{"compound": "Co₃Rh", "space_group": "Pm-3m, cubic", "method": "r²SCAN", "DOS within ~0.2 eV of E_F [states/eV per atom]": 0.783, "mean magnitude of the group velocity on the Fermi surface [10⁵ m/s]": 4.335, "spin polarization near the Fermi level [%]": -58.99, "maximum spin magnetic moment on a single atom [μB]": 2.093}